Gd6Co2Al (Immm, orthorhombic) by DFT-r2SCAN => shortest Co–Co bond length 2.20 Å, minimum Gd–Co interatomic distance 2.79 Å, minimum Gd–Al interatomic distance 3.07 Å
Ba2SrGa2Si2 (Immm, orthorhombic) by DFT-r2SCAN => incompressibility 38 GPa
CsUTe6 (Pnma, orthorhombic) by r²SCAN+rVV10 => ΔHf -0.7 eV atom⁻¹
Sc3Sn (I4/mmm, tetragonal) by DFT-r2SCAN => EFG tensor eigenvalue Vzz for Sn 7.38 ×10²¹ V/m², Sn-site field-gradient asymmetry parameter 0.00
CsAg3S2 (C2/m, monoclinic) by DFT-r2SCAN => Cs 5p PDOS per atom integrated over occupied states 6.0, occupied Cs 5p band centre relative to the VBM -8.75 eV, Ag 4d PDOS per atom integrated over occupied states 9.8, occupied Ag 4d band centre relative to the VBM -3.88 eV, S 3p PDOS per atom integrated over occupied states 5.0, occupied S 3p band centre relative to the VBM -2.68 eV
AlCl4 (C2/m, monoclinic) by r²SCAN+rVV10 => ΔHf -1.5 eV atom⁻¹
BiCuSnS4 (Imma, orthorhombic) by DFT-r2SCAN => Bi 6s PDOS per atom integrated over occupied states 2.0, EF-referenced center of mass of the occupied Bi 6s partial DOS -10.07 eV, Bi 6p PDOS per atom integrated over occupied states 2.2, Cu 3d PDOS per atom integrated over occupied states 9.7, EF-referenced center of mass of the occupied Cu 3d partial DOS -1.82 eV, Sn 5s PDOS per atom integrated over occupied states 1.3
Hg5Sb2Br5 (P-1, triclinic) by r²SCAN+rVV10 => V/N 30 Å³ per atom
CsCl-type RhIn (Pm-3m, cubic) by DFT-r2SCAN => partial DOS of Rh 4d states at EF per eV and Rh atom 0.92, partial DOS of In 5s states at EF per eV and In atom 0.020, partial DOS of In 5p states at EF per eV and In atom 0.27
EuTa2O6 (Pnma) by DFT-r2SCAN => size of the Ta NMR quadrupolar coupling CQ 861 MHz, max. NQR freq. (Ta) 180 MHz
BaSr2Ti2O7 (I4/mmm) by DFT-r2SCAN => incompressibility 150 GPa
BiAl2Te4 (I4/m, tetragonal) by r²SCAN+rVV10 => energy offset ΔE to the next same-spin valence band 0.08 eV